[LC-ωPBE-D3(BJ)/SMD//B3LYP-D4] the aqueous reaction H2O + H16Ge10 (SMILES [GeH2]1[GeH]2[GeH2][GeH]3[GeH2][GeH]1[GeH2][GeH]([GeH2]2)[GeH2]3) → H18Ge10O (SMILES [OH][GeH]1[GeH2][GeH]2[GeH2][GeH]([GeH3])[GeH2][GeH]([GeH2]1)[GeH2]2), undissociated molecules at 1 mol/L in pure water, no explicit solvent (remark: checked against only a few measurements): ΔG at 25 °C = 56.1 kJ/mol
[PBE0-D3(BJ)/SMD//B3LYP-D4] reaction producing Al(OH)2(NH2)(H2O) plus AlF3(H2O) from Al(OH)2(NHAlF2(H2O))(H2O) and HF in aqueous medium, undissociated solutes at 1 mol L⁻¹ in pure water, no explicit solvent molecules (remark: checked against only a few measurements; the continuum hydrates HF too weakly): ΔG at 25 °C = -74.7 kJ/mol